DFT results

Crystal & Symmetry & Case & Functional & Remark & Result \\
\hline
fresnoite (Ba$_2$TiSi$_2$O$_8$) & - & biaxial ε$_∥$ = -0.75%, (100) plane & LDA & - & computed smallest direct gap 4.102 eV \\
orthorhombic ordered In$_{0.5}$Ga$_{0.25}$Al$_{0.25}$Sb & Pmm2 & +3% axial strain along [010] at fixed cross-section & r2SCAN & - & computed smallest direct gap 0.189 eV \\
orthorhombic WReO$_6$ & Cmmm & same cell size and shape as WMoO$_6$ & r2SCAN & - & density of states within about 0.4 eV of the Fermi level 0.212 states/eV per atom \\
monoclinic ordered Ga$_{0.4}$Al$_{0.6}$ & C2/m & biaxial ε$_∥$ = -2.4%, (001) plane & PET-MAD-S 1.6 (machine-learned potential) & - & volume 16.0 Å³ per atom \\
tetragonal ordered Ga$_{0.5}$Al$_{0.5}$Sb & P$\bar{4}$m2 & - & RPBE & - & volume 30.9 Å³ per atom \\
cubic CoCdCr$_4$O$_8$ & F$\bar{4}$3m & - & HSE06 & not the ground state & largest spin moment on one atom 2.919 μB \\
In3Ga3N4Sb2 & Cm & - & PBEsol & - & density 6.662 g/cm³; mean distance to the nearest neighbour 2.136 Å; lattice constant a 12.78 Å; lattice constant b 3.443 Å; lattice constant c 10.31 Å; β of the conventional cell 110.2 ° \\
rock-salt HfN & Fm$\bar{3}$m & - & AM05 & without LO-TO splitting & highest zone-center phonon frequency 502 cm⁻¹ \\
orthorhombic PbGeSiN$_4$ & I2$_1$2$_1$2$_1$ & - & HSE06@PBE & - & computed smallest direct gap 1.775 eV \\
cubic CuZr & Pm$\bar{3}$m & +1% axial strain along [110] at fixed cross-section & PBE & - & density of states within about 0.2 eV of the Fermi level 1.345 states/eV per atom; mean Fermi velocity 3.006 10⁵ m/s \\
monoclinic ordered W$_{0.5}$Mo$_{0.5}$O$_3$ & P2$_1$ & -3% [010] uniaxial strain & PBE & - & volume 14.4 Å³ per atom \\
WSe$_2$ & - & atomically thin sheet, both in-plane lattice constants changed by +1% & r2SCAN & - & mean distance to the nearest neighbour 2.541 Å; height between the outermost atoms 3.299 Å; shortest distance from Se to its first shell of neighbours 2.541 Å; longest distance from Se to its first shell of neighbours 2.541 Å \\